Computed values

- As segregated at the Σ5 (310)[001] symmetric tilt grain boundary in bcc Mo, one solute per 0.78 nm² of boundary area: RPBE (remark: the same calculation in r2SCAN missed its lab check) segregation energy from a substitutional site in bulk Mo (negative if bound) (most stable site) -0.91 eV